LaYAl$_{2}$O$_{6}$ (space group R32), -1.2% (0001) biaxial strain / PET-OMAD-S (machine-learned potential) / energy relative to the unstrained cell: 4.384 meV/atom / mean in-plane stress, positive in tension: -5.566 GPa